Simulation summary

F on O's site in amorphous InGaZnO4, charge +1, as a fluoride ion, with F bonded to Ga at 1.87 Å, Zn at 2.20 Å, In at 2.26 Å by r²SCAN (remark: a learned potential made the glass) -> highest harmonic LVM wavenumber of the defect in a rigid host 485 cm-1, Bader charge on that F atom -0.80 e